compound  symmetry  system  theory  result
Ge5C3(010) surface  Cm  6.7 Å film  rev-vdW-DF2  electron affinity (EA) 4.42 eV
Al2NiPt  Pmn21  Ni-site Ga, 12.5% Ga  DFT-PBEsol  DOS within ~0.4 eV of E_F 0.365 states/eV per atom